TASK predicts that ordered BeBr1.5I0.5 (#8) has an electron effective mass of 0.95 m_e.

DFT (LDA) gives Cu2KRbSe2 (#164) an electron effective mass of 0.10 m_e.

DFT-PBEsol predicts that AlCa4Ga3O10 (#42) has an electron effective mass of 0.33 m_e.

r²SCAN+rVV10 gives CrGe2 (#180) (remark: doubtful) an electron effective mass of 2.24 m_e.

DFT-r2SCAN gives GaPOS3 (P1) (remark: doubtful) an electron effective mass of 0.79 m_e.

r²SCAN+rVV10 gives CaO6PbSe (#149) an electron effective mass of 0.40 m_e.

rVV10 predicts that ordered LaI0.5Br2.5 (#8) has an electron effective mass of 1.68 m_e.

DFT (LDA) predicts that Sr2SeF2 (I4/mmm) has an electron effective mass of 0.65 m_e.

HISS predicts that CdPbTe2 (#160) has an electron effective mass of 0.48 m_e.

rVV10 predicts that NaVOCl4 (C2) (remark: doubtful) has an electron effective mass of 2.35 m_e.

WC gives As4BeGe2Zn (#82) an electron effective mass of 0.20 m_e.

DFT-PBEsol gives BrClGeH2O2Sr (#8) an electron effective mass of 0.73 m_e.